At the PET-OMAD-S (machine-learned potential) level, Mg3B5C [Amm2] shows a volume of 9.1 Å³ per atom.
According to DFT-PBEsol, cesium tetrabromomercurate [P2_1] has a formation energy of -1.39 eV per atom.